Simulation summary

Al2PBr (space group Pmn2_1, orthorhombic) was studied in SevenNet-0 (machine-learned potential), where its shear modulus (Hill average) equals 11.21 GPa, its Young's modulus (Hill average) equals 28.61 GPa and its highest zone-centre vibration of the computed cell equals 450.7 cm⁻¹.
ordered InAl0.5Ga0.5O3 (space group P-3m1, trigonal) (2/2 SL) was studied in SevenNet-l3i5+D3(BJ) (machine-learned potential), where its shear modulus (Hill average) equals 77.33 GPa, its Young's modulus (Hill average) equals 202.7 GPa, its Poisson's ratio (Hill average) equals 0.311, its longitudinal speed of sound in a polycrystal equals 6.775 km/s, its transverse speed of sound in a polycrystal equals 3.550 km/s and its elastic Debye temperature equals 524.8 K.
CaMgAsBr (space group Pmm2) was studied in PET-OMat-S (machine-learned potential), where its shear modulus (Hill average) equals 6.55 GPa, its Young's modulus (Hill average) equals 17.97 GPa and its highest zone-centre vibration of the computed cell equals 329.4 cm⁻¹.
Within MACE-MPA-0 (machine-learned potential), Cu2OS (space group P-4m2, tetragonal) is found to have a shear modulus (Hill average) of 13.43 GPa, a Young's modulus (Hill average) of 38.51 GPa, a highest zone-centre vibration of the computed cell of 412.2 cm⁻¹, a Poisson's ratio (Hill average) of 0.434, a longitudinal speed of sound in a polycrystal of 4.689 km/s and a transverse speed of sound in a polycrystal of 1.605 km/s.
HfSeS (space group P3m1, trigonal) (1/1 SL) was studied in PBE+D3(BJ), where its shear modulus (Hill average) equals 27.90 GPa, its Young's modulus (Hill average) equals 67.60 GPa and its Poisson's ratio (Hill average) equals 0.212.
ordered Mo0.5W0.5GeSi (space group Amm2, orthorhombic) (1/1 SL) was studied in MACE-MPA-0 (machine-learned potential), where its shear modulus (Hill average) equals 147.8 GPa and its Young's modulus (Hill average) equals 356.6 GPa.
Within GFN1-xTB (tight binding), SnGeSi4 (space group Pmma, orthorhombic) (2/2 SL) is found to have a shear modulus (Hill average) of 32.66 GPa, a Young's modulus (Hill average) of 85.97 GPa, a Poisson's ratio (Hill average) of 0.316, a Vickers hardness (empirical estimate) of 4.931 GPa, a longitudinal speed of sound in a polycrystal of 5.866 km/s and a transverse speed of sound in a polycrystal of 3.042 km/s.
Within SevenNet-l3i5 (machine-learned potential), Hf2Zr2H7O (space group Pm) (2 + 2 superlattice) is found to have a shear modulus (Hill average) of 26.04 GPa and a Young's modulus (Hill average) of 74.42 GPa.